DFT results

Compound	System	Method	Remark	Distance between the Mo-O neighbours that the load stretches most (at the highest stress) [Å]	R_void,max at the highest stress, to the nearest nuclear center [angstrom]	Largest lateral slip between neighbouring atoms at the highest stress [angstrom]
interstitial O at the Σ5 (310)[001] symmetric tilt grain boundary in bcc Mo	one O atom per 0.31 nm² of GB area, tension normal to the GB at 0 K, lateral lattice parameters fixed, 52-site bicrystal, minimum width 5.2 Å, GB spacing 13 Å, strain relative to the length of the clean bicrystal	r²SCAN	a rearranged structure's, as it gave way in part first, so it may depend much on the loading steps	3.67	2.3	1.0